Computed values

| crystal | case | theory | remark | gain ΔN$_{s}$ in sphere-integrated s-state occupation, referenced to the same atom in the defect-free system |
|---|---|---|---|---|
| amorphous InGaZnO4 of low density (4.75 g/cm³) | Ga atom (with a share of the trapped electrons; neighbours O at 1.83, 1.93 and 2.04 Å; nearest metal In at 2.81 Å; 1.52 Å from the defect) at an O vacancy (charge 0; the missing O was bonded to 1 In and 2 Ga; nearest metals Ga at 1.5 Å, In at 1.9 Å, Ga at 2.7 Å, Zn at 3.2 Å and Zn at 3.3 Å) | r2SCAN | a learned potential made the glass | 0.10 |
| amorphous In-Ga-O with In:Ga = 1:5 | Ga atom (with a share of the trapped electrons; neighbours O at 1.88, 1.91 and 2.07 Å; nearest metal In at 2.81 Å; 1.28 Å from the defect) at an O vacancy (charge 0; the missing O was bonded to 1 In and 3 Ga; nearest metals Ga at 1.3 Å, In at 2.2 Å, Ga at 2.4 Å, Ga at 3.0 Å and In at 3.5 Å) | r2SCAN | a learned potential made the glass | 0.16 |
| amorphous In-Ga-Zn oxide (In:Ga:Zn = 2:1:2) | In atom (with a share of the trapped electrons; neighbours O at 2.18, 2.21, 2.21, 2.34 and 2.36 Å; nearest metal In at 2.90 Å; 2.64 Å from the defect) at interstitial H (charge -1; as a hydroxyl; nearest metals In at 2.6 Å, In at 2.6 Å, Zn at 2.7 Å, Zn at 2.8 Å and Zn at 3.0 Å) | r2SCAN | a learned potential made the glass; it may ionize in a larger cell; metals trap two of the electrons, and in HSE06 such forms are almost never as stable as charge +1; includes a lasting rearrangement of the glass | 0.08 |
| amorphous In-Zn-O with In:Zn = 2:1 | In atom (with a share of the trapped electrons; neighbours O at 2.20, 2.21, 2.27, 2.30 and 2.32 Å; nearest metal Zn at 2.91 Å; 2.67 Å from the defect) at interstitial H (charge -1; as a hydroxyl; nearest metals Zn at 2.3 Å, Zn at 2.5 Å, In at 2.7 Å, In at 2.9 Å and In at 2.9 Å) | r2SCAN | a learned potential made the glass; it may ionize in a larger cell; metals trap two of the electrons, and in HSE06 such forms are almost never as stable as charge +1; includes a lasting rearrangement of the glass | 0.07 |
| a-In–Ga–Zn–O with cation ratio In:Ga:Zn = 3:2:1 | In atom (with a share of the trapped electrons; neighbours O at 2.23, 2.23, 2.24 and 2.38 Å; nearest metal In at 2.81 Å; 4.25 Å from the defect) at interstitial H (charge -1; as a hydroxyl; nearest metals Zn at 2.3 Å, Ga at 2.5 Å, In at 2.7 Å, In at 2.7 Å and In at 2.7 Å) | r2SCAN | a learned potential made the glass; it may ionize in a larger cell; metals trap two of the electrons, and in HSE06 such forms are almost never as stable as charge +1; includes a lasting rearrangement of the glass | 0.16 |
| amorphous Ga-Zn-O with Ga:Zn = 1:5 | Zn atom (with a share of the trapped electrons; neighbours O at 1.96 and 2.07 Å; nearest metal Zn at 2.41 Å; 3.46 Å from the defect) at interstitial H (charge -1; as a hydroxyl; nearest metals Zn at 2.5 Å, Zn at 2.5 Å, Zn at 2.6 Å, Zn at 2.6 Å and Zn at 3.1 Å) | r2SCAN | a learned potential made the glass; metals trap two of the electrons, and in HSE06 such forms are almost never as stable as charge +1; includes a lasting rearrangement of the glass | 0.17 |
| amorphous In-Zn-O with In:Zn = 1:2 | In atom (with a share of the trapped electrons; neighbours O at 2.14, 2.19, 2.31 and 2.33 Å; nearest metal Zn at 2.87 Å; 5.55 Å from the defect) at interstitial H (charge -1; as a hydroxyl; nearest metals Zn at 2.4 Å, Zn at 2.5 Å, In at 2.6 Å, In at 2.6 Å and In at 2.8 Å) | r2SCAN | a learned potential made the glass; it may ionize in a larger cell; metals trap two of the electrons, and in HSE06 such forms are almost never as stable as charge +1; includes a lasting rearrangement of the glass | 0.11 |
| a-In–Ga–Zn–O with cation ratio In:Ga:Zn = 1:1:4 | Ga atom (with a share of the trapped electrons; neighbours O at 1.86, 1.89 and 1.90 Å; nearest metal Zn at 2.66 Å; 1.41 Å from the defect) at an O vacancy (charge 0; the missing O was bonded to 2 Ga and 1 Zn; nearest metals Ga at 1.4 Å, Ga at 1.6 Å, Zn at 1.7 Å, Ga at 3.1 Å and Ga at 3.5 Å) | r2SCAN | a learned potential made the glass | 0.07 |
| amorphous In-Ga-O with In:Ga = 3:1 | Ga atom (with a share of the trapped electrons; neighbours O at 1.84, 1.90 and 1.99 Å; nearest metal In at 2.82 Å; 1.6 Å from the defect) at an O vacancy holding one H (charge -1; as H on metal; the missing O was bonded to 4 In; nearest metals Ga at 1.6 Å, In at 2.2 Å, In at 2.3 Å, In at 2.6 Å and In at 3.7 Å) | r2SCAN | a learned potential made the glass; it may ionize in a larger cell; metals trap two of the electrons, and in HSE06 such forms are almost never as stable as charge +1 | 0.11 |
| a-In–Ga–Zn–O with cation ratio In:Ga:Zn = 5:1:3 | In atom (with a share of the trapped electrons; neighbours O at 2.06, 2.13 and 2.20 Å; nearest metal Zn at 2.56 Å; 2.83 Å from the defect) at interstitial H (charge -1; as a hydroxyl; nearest metals Zn at 2.7 Å, In at 2.8 Å, In at 2.8 Å, In at 2.8 Å and Zn at 2.9 Å) | r2SCAN | a learned potential made the glass; it may ionize in a larger cell; metals trap two of the electrons, and in HSE06 such forms are almost never as stable as charge +1; includes a lasting rearrangement of the glass | 0.20 |
| a-In–Ga–Zn–O with cation ratio In:Ga:Zn = 2:2:1 | Ga atom (with a share of the trapped electrons; neighbours O at 1.92, 1.95 and 2.05 Å; nearest metal In at 2.72 Å; 3.22 Å from the defect) at interstitial H (charge -1; as a hydroxyl; nearest metals Zn at 2.6 Å, In at 2.7 Å, In at 2.8 Å, In at 3.0 Å and Ga at 3.2 Å) | r2SCAN | a learned potential made the glass; metals trap two of the electrons, and in HSE06 such forms are almost never as stable as charge +1; includes a lasting rearrangement of the glass | 0.20 |
| amorphous In-Ga-Zn oxide (In:Ga:Zn = 4:2:3) | In atom (with a share of the trapped electrons; neighbours O at 2.17, 2.25, 2.28 and 2.53 Å; nearest metal In at 3.10 Å; 3.25 Å from the defect) at an O vacancy (charge 0; the missing O was bonded to 2 In and 2 Zn; nearest metals In at 2.1 Å, Zn at 2.1 Å, Zn at 2.6 Å, In at 3.2 Å and In at 3.5 Å) | r2SCAN | a learned potential made the glass; it may ionize in a larger cell; includes a lasting rearrangement of the glass | 0.22 |
| a-In–Ga–Zn–O with cation ratio In:Ga:Zn = 2:1:1 | In atom (with a share of the trapped electrons; neighbours O at 2.14, 2.21, 2.25 and 2.40 Å; nearest metal Ga at 2.89 Å; 1.68 Å from the defect) at an O vacancy (charge 0; the missing O was bonded to 2 In and 1 Ga; nearest metals Ga at 1.6 Å, In at 1.7 Å, In at 2.2 Å, Zn at 3.8 Å and In at 3.9 Å) | r2SCAN | a learned potential made the glass | 0.12 |
| amorphous In-Ga-Zn oxide (In:Ga:Zn = 1:3:6) | Zn atom (with a share of the trapped electrons; neighbours O at 1.92, 2.17 and 2.19 Å; nearest metal Ga at 2.45 Å; 1.56 Å from the defect) at an O vacancy (charge 0; the missing O was bonded to 1 Ga and 2 Zn; nearest metals Zn at 1.6 Å, Ga at 1.6 Å, Zn at 2.2 Å, Zn at 2.6 Å and Ga at 3.3 Å) | r2SCAN | a learned potential made the glass | 0.06 |
| amorphous In-Ga-O with In:Ga = 1:2 | In atom (with a share of the trapped electrons; neighbours O at 2.04, 2.11, 2.18 and 2.35 Å; nearest metal In at 2.94 Å; 2.14 Å from the defect) at an O vacancy (charge 0; the missing O was bonded to 4 In; nearest metals In at 1.9 Å, In at 2.1 Å, In at 2.2 Å, Ga at 3.3 Å and In at 3.6 Å) | r2SCAN | a learned potential made the glass | 0.07 |
| amorphous Ga-Zn-O with Ga:Zn = 1:1 | Zn atom (with a share of the trapped electrons; neighbours O at 2.00, 2.09 and 2.10 Å; nearest metal Zn at 2.50 Å; 4.71 Å from the defect) at interstitial H (charge -1; as a hydroxyl; nearest metals Ga at 2.3 Å, Zn at 2.5 Å, Zn at 2.8 Å, Zn at 2.9 Å and Zn at 3.0 Å) | r2SCAN | a learned potential made the glass; metals trap two of the electrons, and in HSE06 such forms are almost never as stable as charge +1; includes a lasting rearrangement of the glass | 0.07 |
| amorphous Ga-Zn-O with Ga:Zn = 2:1 | Ga atom (with a share of the trapped electrons; neighbours O at 1.94, 1.95 and 2.05 Å; nearest metal Zn at 2.42 Å; 4.25 Å from the defect) at interstitial H (charge -1; as a hydroxyl; nearest metals Zn at 2.6 Å, Zn at 2.6 Å, Zn at 2.6 Å, Zn at 2.7 Å and Zn at 2.7 Å) | r2SCAN | a learned potential made the glass; metals trap two of the electrons, and in HSE06 such forms are almost never as stable as charge +1; includes a lasting rearrangement of the glass | 0.16 |
| amorphous In-Zn-O with In:Zn = 1:3 | Zn atom (with a share of the trapped electrons; neighbours O at 1.94, 2.03 and 2.13 Å; nearest metal Zn at 2.40 Å; 3.83 Å from the defect) at an O vacancy holding one H (charge -1; as H on metal; the missing O was bonded to 2 In and 2 Zn; nearest metals Zn at 1.8 Å, In at 2.0 Å, In at 2.3 Å, Zn at 2.4 Å and Zn at 3.3 Å) | r2SCAN | a learned potential made the glass; it may ionize in a larger cell; metals trap two of the electrons, and in HSE06 such forms are almost never as stable as charge +1 | 0.10 |
| amorphous In-Ga-O with In:Ga = 2:1 | Ga atom (with a share of the trapped electrons; neighbours O at 1.84, 1.91 and 1.95 Å; nearest metal In at 2.92 Å; 2.02 Å from the defect) at an O vacancy (charge 0; the missing O was bonded to 1 In and 2 Ga; nearest metals Ga at 2.0 Å, In at 2.1 Å, Ga at 2.3 Å, In at 2.4 Å and In at 3.2 Å) | r2SCAN | a learned potential made the glass | 0.08 |
| a-In–Ga–Zn–O with cation ratio In:Ga:Zn = 2:3:1 | Ga atom (with a share of the trapped electrons; neighbours O at 1.89, 1.93 and 1.98 Å; nearest metal Ga at 2.59 Å; 1.46 Å from the defect) at an O vacancy (charge 0; the missing O was bonded to 1 In and 2 Ga; nearest metals Ga at 1.5 Å, Ga at 1.5 Å, In at 2.3 Å, Ga at 2.7 Å and Ga at 3.5 Å) | r2SCAN | a learned potential made the glass | 0.11 |
| a-In–Ga–Zn–O with cation ratio In:Ga:Zn = 5:1:6 | In atom (with a share of the trapped electrons; neighbours O at 2.10, 2.23, 2.31 and 2.47 Å; nearest metal Zn at 2.65 Å; 2.6 Å from the defect) at interstitial H (charge -1; as a hydroxyl; nearest metals Zn at 2.5 Å, In at 2.6 Å, In at 2.6 Å, Ga at 2.7 Å and Zn at 2.9 Å) | r2SCAN | a learned potential made the glass; it may ionize in a larger cell; metals trap two of the electrons, and in HSE06 such forms are almost never as stable as charge +1 | 0.16 |
| amorphous Ga-Zn-O with Ga:Zn = 1:2 | Zn atom (with a share of the trapped electrons; neighbours O at 1.94 and 2.09 Å; nearest metal Zn at 2.36 Å; 2.7 Å from the defect) at interstitial H (charge -1; as a hydroxyl; nearest metals Zn at 2.4 Å, Ga at 2.4 Å, Zn at 2.4 Å, Zn at 2.7 Å and Zn at 2.7 Å) | r2SCAN | a learned potential made the glass; metals trap two of the electrons, and in HSE06 such forms are almost never as stable as charge +1 | 0.16 |
| amorphous In-Zn-O with In:Zn = 5:1 | In atom (with a share of the trapped electrons; neighbours O at 2.11, 2.16, 2.25, 2.34 and 2.62 Å; nearest metal In at 2.98 Å; 2.4 Å from the defect) at an O vacancy (charge 0; the missing O was bonded to 4 In; nearest metals In at 2.0 Å, In at 2.1 Å, In at 2.3 Å, In at 2.4 Å and In at 3.5 Å) | r2SCAN | a learned potential made the glass; it may ionize in a larger cell | 0.06 |
| In$_{2}$O$_{3}$ in the amorphous phase | In atom (with a share of the trapped electrons; neighbours O at 2.11, 2.24, 2.24 and 2.27 Å; nearest metal In at 2.87 Å; 3.12 Å from the defect) at interstitial H (charge -1; as a hydroxyl; nearest metals In at 2.6 Å, In at 2.7 Å, In at 3.0 Å, In at 3.1 Å and In at 3.2 Å) | r2SCAN | a learned potential made the glass; it may ionize in a larger cell; metals trap two of the electrons, and in HSE06 such forms are almost never as stable as charge +1; includes a lasting rearrangement of the glass | 0.10 |